Computed values

crystal & space group & system & method & remark & result \\
\hline
FeNiTi2O6 & R3 & -1% biaxial strain in the (0001) plane & SevenNet-0 (machine-learned potential) & - & volume per atom 10.5 A^3/atom \\
Ag1 Cu5 Sn2 & Pmm2 & on the lattice of Cu5NiSn2 & DFT (PBE) & - & mean NN distance 2.616 angstrom; average Ag-site bond length (12 nearest neighbors) 2.763 angstrom \\
PZT 50/50 & I4mm & +2.4% uniaxial strain along [001] & DFT (PBEsol) & - & unit-cell edge length a 5.636 angstrom; lattice constant c 8.495 angstrom; ρ_calc 7.994 g/cm3; mean NN distance 2.041 angstrom; distance from lead to the closest atom in its first coordination shell 2.530 angstrom; distance from lead to the furthest atom in its first coordination sphere 2.869 angstrom \\
ordered Ta₀.₂₅Nb₀.₇₅P & C2 & -1.5% biaxial strain in the (010) plane & PET-OMAD-S (machine-learned potential) & - & volume per atom 15.3 A^3/atom \\
ordered Zr₀.₅Ti₀.₅H₂ & C2/m & -2% biaxial strain in the (001) plane & MACE-MPA-0 (machine-learned potential) & doubtful & energy difference ΔE with respect to the unstrained lattice 4.662 meV atom⁻¹; average in-plane stress (tensile positive) -4.434 GPa \\
S1 Se1 Zr1 & C2/m & - & PBE+D3(BJ) & without LO-TO splitting & highest-frequency Γ mode without LO–TO splitting 311 cm^-1 \\
lanthanum monotelluride & Fm-3m & on the lattice of LaSe & DFT-LDA & - & density of states within about 0.2 eV of the Fermi energy 0.465 states/eV per atom; Fermi-surface average of v_F 9.593 10⁵ m/s; C11 369.1 GPa; C12 26.10 GPa; C44 0.18 GPa \\
Cl6 Cs2 Pb1 Sn1 & P4/mmm & +3.6% shear strain between [110] and [001] & DFT (PBEsol) & - & mean NN distance 2.991 angstrom; distance from cesium to the closest atom in its first coordination shell 3.862 angstrom; distance from cesium to the furthest atom in its first coordination sphere 4.025 angstrom \\
As1 P1 Pb1 Rh1 & P3m1 & - & DFT (r2SCAN) & - & ρ_calc 7.118 g/cm3; mean NN distance 2.420 angstrom; unit-cell edge length a 3.704 angstrom; lattice constant c 8.167 angstrom; average Rh-site bond length (4 nearest neighbors) 2.280 angstrom \\
Bi2 Ge1 S7 Sb2 & P3m1 & - & rVV10 & - & ρ_calc 5.271 g/cm3; mean NN distance 2.764 angstrom; unit-cell edge length a 4.007 angstrom; lattice constant c 21.71 angstrom; S-site bond distance averaged over the first neighbor shell 2.844 angstrom \\
FeSi-type ruthenium monosilicide & - & - & DFT (PBE) & without LO-TO splitting & highest-frequency Γ mode without LO–TO splitting 434 cm^-1 \\
Sb2S3 & - & sheet, +0.75% biaxial strain in its plane & DFT (PBEsol) & - & calculated smallest valence-to-conduction band gap at the same k-point 1.239 eV \\